PBEsol predicts that Al<sub>3</sub>PAsSb (space group P3m1, #156) has an elastic constant C<sub>13</sub> of 36.49 GPa, an elastic constant C<sub>33</sub> of 134.9 GPa, an elastic constant C<sub>44</sub> of 31.41 GPa, a ν<sub>H</sub> of 0.272, a Vickers hardness predicted by an empirical model of 5.496 GPa and a longitudinal wave velocity of the polycrystalline aggregate of 5.724 km s⁻¹.
HSE06 predicts that BaSbO<sub>3</sub> (space group P-1, #2) (remark: doubtful) has a conduction-band effective mass of 0.29 mₑ.
SevenNet-0 (machine-learned potential) gives Zr2Mo3Al (space group R-3m) a volume of 18.2 Å³ per atom.
MS-B86bl predicts that Au3Rb2KCs3I3 (space group No. 8) (remark: doubtful) has a conduction-band effective mass of 0.61 mₑ.
LDA gives Zr2TiCu (space group P42/mmc) a theoretical band gap of 0.00 eV.
LDA predicts that copper(I) oxide (Cu<sub>2</sub>O) (space group Pn-3m, #224) (under +4.5% shear between [110] and [001]) has a theoretical band gap of 0.65 eV. In experiments on unstrained Cu2O (Pn-3m), the band gap is 2.17 eV (0 K, direct).
SevenNet-l3i5+D3(BJ) (machine-learned potential) gives GaAlN2 (space group P3m1) (+2.4% biaxial strain in the (10-10) plane) an E(ε) − E(0) of 14.15 meV per atom and a ⟨σ<sub>∥</sub>⟩ (tension positive) of 8.437 GPa.
GAM predicts that YCu<sub>4</sub>Zn<sub>2</sub> (space group I4/mmm, #139) has a theoretical band gap of 0.00 eV.
PBEsol gives Ta<sub>7</sub>In (space group Fm-3m, #225) a volume of 18.2 Å³ per atom.
PET-MAD-S 1.6 (machine-learned potential) gives Mg<sub>2</sub>CdPd<sub>3</sub>Zn<sub>2</sub> (space group Immm, #71) a shear modulus (VRH average) of 37.16 GPa, an E<sub>VRH</sub> of 98.76 GPa, a maximum zone-centre vibrational frequency of the computational cell of 262.9 cm-1, an energy of mixing ΔE<sub>mix</sub> (reference states: Mg<sub>3</sub>Pd<sub>3</sub>Zn<sub>2</sub> and Cd<sub>3</sub>Pd<sub>3</sub>Zn<sub>2</sub>, both in space group Immm) of -15.40 meV per atom, a ν<sub>H</sub> of 0.329 and a longitudinal wave velocity of the polycrystalline aggregate of 4.248 km s⁻¹.
HSE06 predicts that Mg2C3 (space group C2/m) (+2.4% uniaxial strain along [001]) has a theoretical lowest direct bandgap of 2.802 eV, an E(ε) − E(0) of 1.475 meV per atom and a uniaxial tensile stress (negative in compression) of 1.848 GPa.
HSE12 predicts that W<sub>2</sub>CrSi<sub>2</sub>C<sub>5</sub> (space group P3m1, #156) (cell parameters taken from W<sub>2</sub>HfSi<sub>2</sub>C<sub>5</sub>) has a theoretical band gap of 0.00 eV.
PBEsol predicts that K2Li4LaAcAs4 (space group C2/m, monoclinic) (under biaxial strain of +1% in the (001) plane) (remark: without LO-TO splitting) has a maximum zone-center phonon frequency (no LO-TO splitting) of 386 cm-1.
r2SCAN gives Si<sub>4</sub>GeSn<sub>3</sub> (space group Cmm2, #35) (under biaxial strain of +3% in the (001) plane) (remark: without LO-TO splitting) a maximum zone-center phonon frequency (no LO-TO splitting) of 395 cm-1.
HISS predicts that NbW<sub>2</sub>Mo<sub>3</sub> (space group Amm2, #38) has a density of states within about 0.2 eV of the Fermi energy of 0.334 states/eV per atom.
MS2 gives Ca2AuP (space group R3m) a theoretical band gap of 0.38 eV.
HSE06 predicts that YSc<sub>3</sub>Al<sub>4</sub>Sn<sub>4</sub> (space group Cm, #8) has a density of states within about 0.4 eV of the Fermi energy of 0.332 states/eV per atom.
HSEsol gives Ge<sub>2</sub>Sn<sub>3</sub> (space group R3m, #160) a volume of 29.1 Å³ per atom.
r2SCAN gives Y2Ag2Ga (space group Cmmm) (on the lattice of Y2Cu2Ga) a density of states within about 0.2 eV of the Fermi energy of 0.537 states/eV per atom.
HSE06 gives Sn<sub>5</sub>SiO<sub>12</sub> (space group Cm, #8) a reciprocal of the direction-averaged inverse hole effective mass of 4.587 mₑ.
rVV10 predicts that δ-gallium selenide (space group P6<sub>3</sub>mc, #186) (+2% axial strain in the [1-100] direction) (remark: without LO-TO splitting) has a maximum zone-center phonon frequency (no LO-TO splitting) of 285 cm-1. Experiment gives unstrained GaSe (ε, P-6m2) a highest zone-centre phonon of 307.8 cm⁻¹ (298 K, A1' mode, Raman).
r2SCAN gives W<sub>3</sub>NbSi<sub>2</sub>C<sub>6</sub> (space group P3m1, #156) (remark: without LO-TO splitting) a maximum zone-center phonon frequency (no LO-TO splitting) of 763 cm-1.
LDA+U predicts that NiC2N2Se2 (space group C2/m) has a reciprocal of the direction-averaged inverse hole effective mass of 0.637 mₑ and a maximum local spin moment of 1.502 Bohr magnetons.
PBEsol predicts that KInO<sub>2</sub> (space group Pna2<sub>1</sub>, #33) has a K<sub>0</sub> of 34 GPa.
mBJ gives CaMg<sub>2</sub>P<sub>2</sub>O<sub>8</sub> (space group P-3, #147) a conduction-band effective mass of 0.57 mₑ.
r2SCAN predicts that In<sub>8</sub>NP<sub>7</sub> (space group P-4m2, #115) has a conduction-band effective mass of 0.04 mₑ.
r²SCAN+SOC predicts that SrMgPdZn (space group R3m, #160) has a volume of 24.5 Å³ per atom.
PBEsol gives TiWCN (space group Pmn21) a bulk resistivity at room temperature of 65.4 micro-ohm cm.
LDA predicts that beta-Ga2O3 (space group C2/m) (-2% biaxial strain in the (001) plane) has an E(ε) − E(0) of 8.487 meV per atom and a ⟨σ<sub>∥</sub>⟩ (tension positive) of -6.448 GPa.
WC gives NaLi<sub>3</sub>B<sub>2</sub>F<sub>10</sub> (space group C2/m, #12) (under biaxial strain of -0.5% in the (001) plane) a volume of 10.9 Å³ per atom.
PBEsol gives MgLaScCd (space group F-43m, #216) a volume of 25.6 Å³ per atom.
HLE17 predicts that Sc2InAlN4 (space group R-3m) has a conduction-band effective mass of 0.63 mₑ.